{"compound": "SiO2", "space_group": "No. 40", "method": "DFT-r2SCAN", "net moment [μB per atom]": 0.00}
{"compound": "NiSc3O6", "space_group": "No. 2", "method": "r2SCAN+U", "net moment [μB per atom]": 0.10}